First-principles data

| Crystal | System | Functional | Remark | Bond dissociation energy at 0 K [eV] |
|---|---|---|---|---|
| gas-phase dissociation In(tBu)3 → In(tBu)2 + tBu | - | B2GP-PLYP-D3(BJ)//ωB97X-D3(BJ) | not checked against measurements | 2.09 |
| gas-phase dissociation AlBr3(PMe3) → AlBr2(PMe3) + Br | - | PBE0-D3(BJ)//ωB97X-D3(BJ) | not checked against measurements | 4.44 |
| the gas-phase dissociation NbOCl2 → NbOCl + Cl | - | r2SCAN-D4//ωB97X-D3(BJ) | not checked against measurements | 4.90 |
| vapor-phase elimination of atomic F from GeHF2 to give GeHF | - | ωB97M-V//ωB97X-D3(BJ) | not checked against measurements | 3.76 |
| vapor-phase elimination of atomic F from S2F2 to give SSF | parent molecule: disulfur difluoride | B2GP-PLYP-D3(BJ)//ωB97X-D3(BJ) | not checked against measurements | 3.03 |
| gas-phase dissociation Ge(O)Me2 → GeMe2 + O | - | CCSD(T)//ωB97X-D3(BJ) | not checked against measurements; a structure keeps a stray imaginary mode | 4.86 |
| vapor-phase elimination of atomic F from SeO2F to give SeO2 | - | r2SCAN-D4//ωB97X-D3(BJ) | not checked against measurements | 2.07 |
| gas-phase dissociation ZnH(OiPr) → ZnH + OiPr | - | ωB97M-V//ωB97X-D3(BJ) | not checked against measurements | 3.77 |